Crystal  System  Method  Remark  Vertical level above valence band of 3C-SiC (charge +1 to 0) [eV]  Energy gained by relaxing the defect in charge state 0 from the geometry of charge state +1 [eV]  Vertical level above valence band of 3C-SiC (charge 0 to +1) [eV]  Energy gained by relaxing the defect in charge state +1 from the geometry of charge state 0 [eV]  Offset ΔQ of the potential energy minima in the configuration coordinate diagram, +1/0 [amu^½ Å]
Si dangling bond back-bonded to two C and one O near the SiO2/3C-SiC(001) interface  0.8 Å into the 3C-SiC from interface 1  DFT-HSE06  one site in one model; this method failed its lab check  2.51  0.77  0.79  0.95  3.0